First-principles data

We ran r²SCAN on InCu4Fe3 (Pmmm) (remark: doubtful: it includes the strain energy of another functional's geometry) and found that its E_f is 0.2 eV per atom. When ReVS2Te2 (Pm) is calculated with PBE+D3(BJ), the E_f is -0.4 eV per atom. When Ti2SrBaO6 (P4/mmm) is calculated with GGA-PBEsol, the E_f is -3.2 eV per atom. When ZrSi3C2Ge2 (P3m1) is calculated with r²SCAN (remark: doubtful: it includes the strain energy of another functional's geometry), the E_f is 0.1 eV per atom.